First-principles data

Ba2Au7Sn (space group P-4m2); DFT (r2SCAN); average QTAIM atomic volume of Ba 26.0 Å3; average QTAIM atomic volume of Au 24.6 Å3; average QTAIM atomic volume of Sn 23.2 Å3
Pd7Au (space group Fm-3m); DFT (r2SCAN); CIELAB lightness L* 86; CIELAB a* 1; b* (CIELAB color) 3; C* 3
Sr3UO6 (space group P21/c); DFT (r2SCAN); calculated smallest direct gap 2.50 eV; calculated band gap including spin-orbit coupling 2.17 eV
Ca2CuGeSi2 (space group Fmmm); DFT (r2SCAN); real part of the dielectric function at 633 nm 14; imaginary part of the dielectric function at 633 nm 13
CaMgMnF6 (space group P-31c); r2SCAN+U; largest on-site spin moment (sphere-integrated) 4.32 Bohr magnetons; average spin splitting in the highest 1 eV of occupied states 0.001 eV; average spin splitting in the lowest 1 eV of unoccupied states 0.002 eV; stabilization energy of the best altermagnetic state over the best competing magnetic state 0.1 meV per magnetic atom
Lu5Ge3 (space group P63/mcm); DFT (r2SCAN); modulus of rigidity 65.0 GPa; Young's modulus (Y) 155 GPa; Poisson's ratio (μ) 0.19; ρ 9.97 g/cc; bulk modulus (K) 82.2 GPa; elastic anisotropy (universal index) 0.10
SrB2S4 (space group P21/c); DFT (r2SCAN); avg. Bader charge (Sr) 1.59 e; avg. Bader charge (B) 1.65 e; avg. Bader charge (S) -1.22 e
HfZrAsP (space group P63mc); DFT (r2SCAN); imaginary dielectric function ε2 (interband only) at 3 eV 11; imaginary dielectric function ε2 (interband only) at 5 eV 9.6